First-principles data

Formula; Symmetry; Method; ΔH_f [eV atom⁻¹]
MoZrO5; #14; r²SCAN+rVV10; -2.75
In5As4P; C2; r²SCAN+rVV10; -0.36
MnTi6Ge; #59; DFT (r2SCAN); -0.18
lacunar spinel V4GaS8; #216; DFT (PBEsol); -1.00
Ru3V5B12; #187; DFT (r2SCAN); -0.60
Mo4YN5; #123; DFT (r2SCAN); -0.84
Lu2NiO4; P-1; r²SCAN+U; -3.08
NaSrTiRuO6; I-4; DFT (r2SCAN); -2.42